Calculated properties

When IrPSb (space group P21/c) ((001)-plane biaxial strain: -1.5%) is calculated with SevenNet-0 (machine-learned potential), the volume per atom is 19 Å^3/atom.
When AlHfIrMg (space group F-43m) is calculated with PBE0, the volume per atom is 16 Å^3/atom.